First-principles data

* Si3Ge2C3 (Fmm2), (110) surface, 9.5 Å film: DFT (PBEsol) electron affinity 4.71 eV
* NbWSn2S8 (Cm): PBE+D3(BJ) lattice constant a 12.25 Å, lattice constant b 6.830 Å, lattice constant c 6.243 Å, density 5.218 g/cm³, mean distance to the nearest neighbour 2.442 Å, β of the conventional cell 110.1 °
* Hf2ZrCN (R3m), (11-20) surface, 8.1 Å film: DFT (r2SCAN) density of states within about 0.2 eV of the Fermi level 0.720 states/eV per atom
* (110) tetragonal lanthanum dicarbide surface, t_film = 11.0 Å: optB88-vdW calculated band gap 0.00 eV [measured: bulk LaC2 (tI6 (CaC2 type), I4/mmm): band gap = 0 eV (a metal, no gap)]
* (0001) hexagonal close-packed metallic lead surface, t_film = 11.7 Å: PW91 density of states within about 0.2 eV of the Fermi level 0.524 states/eV per atom
* vacancy-ordered double perovskite rubidium hexachloropalladate, K incorporated on the Rb sublattice, substitution level 1/8: DFT (r2SCAN) lattice constant a 9.917 Å, mean distance from the doped site to its 12 nearest neighbours 3.483 Å, change in volume per atom -0.693 %
* HfSi2GeO8 (P-1): MACE-MPA-0+D3(BJ) (machine-learned potential) volume 9.3 Å³ per atom
* In2Al3P5 (Imm2): PET-OMat-S (machine-learned potential) shear modulus (Hill average) 40.02 GPa, Young's modulus (Hill average) 101.5 GPa
* Li2Zn2AsP (P-4m2): SCAN volume 16.2 Å³ per atom
* Zr2CN (Pmmm), O incorporated on the N sublattice, biaxially strained by +3% in the (100) plane ({110} in cubic notation), substituted fraction 1/8: SevenNet-l3i5 (machine-learned potential) substitution energy -1.65 eV
* orthorhombic germanium monosulfide, nanosheet, 1 layer thick: GLLB-SC hole mass (harmonic mean over directions) 0.399 m_e
* MgCdZn4O6 (P3): DFT (PBEsol) energy of formation -1.61 eV per atom
* (001) rocksalt scandium monoselenide surface (Fm-3m), t_film = 8.1 Å: DFT (PBE) density of states within about 0.2 eV of the Fermi level 0.536 states/eV per atom
* MgZnTe2 (R3m), (11-20) surface, 6.6 Å film: DFT (r2SCAN) mean distance to the nearest neighbour 2.643 Å, distance between the film's outermost nuclei 4.887 Å, shortest distance between two atoms 2.580 Å
* SnGeBi4Te8 (P-1), sheet, 2 layers: rVV10 calculated smallest direct gap 0.552 eV
* (111) antifluorite lithium sulphide surface (Fm-3m), t_film = 6.6 Å: DFT (r2SCAN) ionization potential 4.94 eV